Calculated properties

1. NbGa$_{3}$B$_{2}$ [C2, #5]: r²SCAN formation energy -0.32 eV per atom
2. Ru$_{2}$VO$_{4}$F$_{2}$ [Pnnm, #58]: r2SCAN+U formation energy -1.86 eV per atom